First-principles data

## PtNiZn3 (space group C2/c), (001) surface, 8.6 Å film
HSE12s+SOC results
calculated band gap E_g: 0.00 eV

## Zr2MoCu, (110) film, about 7 Å thick, with Zn for the outermost Cu
PBEsol results
calculated band gap E_g: 0.00 eV

## Co2NiCu (space group P3m1), (11-20) surface, 6.2 Å film
HSE06 results
calculated band gap E_g: 0.00 eV

## Sc₂ZrIn, (100)-oriented slab, film thickness ca. 13 Å, Miller indices {110} referred to the underlying tetragonal lattice
HSE06 results
calculated band gap E_g: 0.00 eV